wurtzite aluminium nitride in P63mc, #186, Y–vacancy complex (Y_Al–V_Al), charge 0, spin 3/2, about Cs symmetry, nucleus: Al with 4 N at 1.82 to 1.89 Å, 3.19 Å from the atom with the most spin, mean of 2 alike by PBEsol on HSE06 geometries => ²⁷Al nuclear quadrupole coupling constant (NQCC) 4.42 MHz, net spin within the atom's Voronoi cell 0.003 electrons